Simulation summary

With r2SCAN on r2SCAN+rVV10 geometries, we obtain for 2H-phase WSe2 (P63/mmc) with 2.08% Te-for-Se substitution (dopant concentration 6.7×10²⁰ cm⁻³) (ordered uncharged dopants in a bulk layered crystal, r2SCAN+rVV10-optimized lattice of the undoped material, spin-orbit effects ignored) (remark: not checked against measurements) a change in VBM energy due to doping, with the host atom cores as reference of 0.002 eV, a retained spectral weight at the valence band maximum (VBM) of 100 %, a tellurium character of the valence band edge of 0.6 %, a CBM energy of the doped crystal relative to the pristine CBM, after alignment at the host cores of -0.013 eV, a spectral weight P_Km(k) of the conduction band edge state of 99 % and a CBM weight on Te of 1.4 %.